r2SCAN meta-GGA gives hexagonal TiMnAs (P-62m, #189) a Fermi-level density of states of 0.52 per eV per atom.
r2SCAN meta-GGA predicts that Cu3ZnGe (R-3m) has a Fermi-level density of states of 0.24 per eV per atom.
r2SCAN meta-GGA predicts that Sr3Rh7P2 (R-3m) has a Fermi-level density of states of 0.66 per eV per atom.
r2SCAN meta-GGA predicts that tetragonal Sc2MgRu (P4/mmm, #123) has a Fermi-level density of states of 0.41 per eV per atom.
r2SCAN+U gives orthorhombic Cu2NiGeO4 (Fmm2, #42) a Fermi-level density of states of 0.13 per eV per atom.
r2SCAN meta-GGA gives tetragonal Y2Pd4InGa3 (P-4m2, #115) a Fermi-level density of states of 0.56 per eV per atom.
r2SCAN meta-GGA predicts that cubic MgPdPtAl (F-43m, #216) has a Fermi-level density of states of 0.35 per eV per atom.
r2SCAN meta-GGA gives trigonal TiNi2P2 (P-3m1, #164) a Fermi-level density of states of 0.55 per eV per atom.
r2SCAN meta-GGA predicts that Sr2Zn5Ga (Cmcm) has a Fermi-level density of states of 0.56 per eV per atom.
r2SCAN meta-GGA predicts that tetragonal SrMg8Ga4 (I4/mmm, #139) has a Fermi-level density of states of 0.33 per eV per atom.
r2SCAN meta-GGA gives monoclinic AsTeO5 (C2/c, #15) a Fermi-level density of states of 0.063 per eV per atom.
r2SCAN meta-GGA predicts that tetragonal BaNiCuSb2 (I-4m2, #119) has a Fermi-level density of states of 0.37 per eV per atom.
r2SCAN meta-GGA predicts that quaternary Heusler VFeCoSi has a Fermi-level density of states of 0.29 per eV per atom.
r2SCAN meta-GGA gives tetragonal La2AgSn (P4/mmm, #123) a Fermi-level density of states of 0.70 per eV per atom.
r2SCAN meta-GGA gives LaRh3P2 (C2/m) a Fermi-level density of states of 0.33 per eV per atom.
r2SCAN meta-GGA gives monoclinic LaY2C6 (C2/m, #12) a Fermi-level density of states of 0.28 per eV per atom.
r2SCAN meta-GGA predicts that Ti2TaNi2Al5 (P4/mbm) has a Fermi-level density of states of 0.65 per eV per atom.
r2SCAN meta-GGA gives tetragonal Nb5SnB2 (I4/mcm, #140) a Fermi-level density of states of 0.41 per eV per atom.
r2SCAN meta-GGA gives rhombohedral LaCuAu4Al2 (R-3m, #166) a Fermi-level density of states of 0.34 per eV per atom.
r2SCAN meta-GGA predicts that orthorhombic LaRuGa2 (Pnma, #62) has a Fermi-level density of states of 0.21 per eV per atom.
r2SCAN meta-GGA predicts that hexagonal CePd2Al3 (P6/mmm, #191) has a Fermi-level density of states of 0.59 per eV per atom.
r2SCAN meta-GGA gives orthorhombic FeAl5 (Pmma, #51) a Fermi-level density of states of 0.31 per eV per atom.
r2SCAN meta-GGA predicts that tetragonal Pd2AuZn4 (I4/mmm, #139) has a Fermi-level density of states of 0.28 per eV per atom.
r2SCAN meta-GGA predicts that monoclinic Zr2Ag (C2/m, #12) has a Fermi-level density of states of 0.80 per eV per atom.